Formula & Case & Functional & Remark & Base-10 logarithm of the equilibrium fractional coverage of the intact adsorbate at 250 °C, without reactions \\
\hline
clean W(110) surface & (cyclopentadienyl)trimethoxohafnium adsorbed on a full inhibitor layer of acetylacetone (enol) (bound by Hacac → C5H7O2* + ½ H2; 2.7 per nm²), less one molecule per cell,, surface cell area 1.48 nm², p = 10 Pa & transition-state theory on rev-vdW-DF2//r2SCAN+rVV10 & not checked against measurements; with estimated vibrations & -0.9 \\
amorphous SiO2 with 4.1 OH/nm² & bis(cyclopentadienyl)dimethylhafnium adsorbed on a full inhibitor layer of acetic acid (bound by AcOH + OH* → C2H3O2* + H2O; 3.4 per nm²), less one molecule per cell,, surface cell area 1.45 nm², p = 10 Pa & transition-state theory on r2SCAN+rVV10 & not checked against measurements; one patch of a glass that a learned potential made; the slab has a lower form; with estimated vibrations & -7.3 \\
clean Ru(0001) surface & tetrakis(dimethylamido)hafnium adsorbed on a full inhibitor layer of ethanethiol (bound by EtSH → C2H5S* + ½ H2; 6.3 per nm²), surface cell area 1.57 nm², p = 10 Pa & transition-state theory on rev-vdW-DF2//r2SCAN+rVV10 & not checked against measurements; with estimated vibrations & -11.3 \\
amorphous Si3N4 with 4.3×10¹⁴ cm⁻² NH2 and 4.3×10¹⁴ cm⁻² NH & RuO4 adsorbed on a full inhibitor layer of 2,2,6,6-tetramethyl-3,5-heptanedione (enol) (bound by Hthd + NH2* → C11H19O2* + NH3; 1.7 per nm²), less one molecule per cell,, surface cell area 1.16 nm², p = 10 Pa & transition-state theory on rev-vdW-DF2//r2SCAN+rVV10 & not checked against measurements; one patch of a glass that a learned potential made; the reference layer relaxed to a lower form; the slab has a lower form; with estimated vibrations & -5.8 \\
amorphous Al2O3 with 7.2 OH/nm² & H2 adsorbed on a full inhibitor layer of ethanol (bound by EtOH + OH* → C2H5O* + H2O; 5.4 per nm²), surface cell area 1.11 nm², p = 10 Pa & transition-state theory on rev-vdW-DF2//r2SCAN+rVV10 & r2SCAN+rVV10 missed its lab check on layers' densities and losses; one patch of a glass that a learned potential made; the reference surface relaxed to a lower form; the slab has a lower form & -9.2 \\
clean Cu(111) surface & bis(ethylcyclopentadienyl)ruthenium adsorbed on a full inhibitor layer of pyridine (bound by pyridine → C5H4N* + ½ H2; 4.7 per nm²), surface cell area 1.48 nm², p = 10 Pa & transition-state theory on rev-vdW-DF2//r2SCAN+rVV10 & not checked against measurements; with estimated vibrations & -10.1 \\
amorphous TiO2 with 4.1 OH per nm² & tricarbonyl(trimethylenemethane)ruthenium adsorbed on a full inhibitor layer of pyridine (bound by pyridine + H* → C5H6N*; 1.4 per nm²), less one molecule per cell,, 1.46 nm² cell, gas at 10 Pa & transition-state theory on optB88-vdW//r2SCAN+rVV10 & not checked against measurements; one patch of a glass that a learned potential made; with estimated vibrations & -6.6 \\
Si(100)-(2×1), with one H on each dimer atom & B2H6 adsorbed, 1.18 nm² cell, gas at 10 Pa & transition-state theory on r2SCAN+rVV10 & not checked against measurements & -9.0 \\
clean Mo(110) surface & trimethylindium adsorbed, surface cell area 1.12 nm², p = 10 Pa & transition-state theory on r2SCAN+rVV10 & - & -6.6 \\
amorphous Ta2O5 with 4.7 OH/nm² & (cyclopentadienyl)tris(dimethylamido)hafnium adsorbed, surface cell area 1.27 nm², p = 10 Pa & transition-state theory on HSE06-D3(BJ)//r2SCAN+rVV10 & not checked against measurements; one patch of a glass that a learned potential made; the slab has a lower form & -0.1 \\
amorphous HfO2 with 6.7 OH per nm² & bis(cyclopentadienyl)dimethylhafnium adsorbed on a full inhibitor layer of bis(dimethylamino)dimethylsilane (bound by SiMe2(NMe2)2 + H* → SiC4H12N* + C2H7N; 1.7 per nm²), less one molecule per cell,, 1.19 nm² cell, gas at 10 Pa & transition-state theory on rev-vdW-DF2//r2SCAN+rVV10 & not checked against measurements; one patch of a glass that a learned potential made; with estimated vibrations & -5.1 \\
bare C54-phase TiSi2(001) & acetylacetone (enol) adsorbed, surface cell area 1.57 nm², p = 10 Pa & transition-state theory on r2SCAN+rVV10 & not checked against measurements; the slab has a lower form & 0.0 \\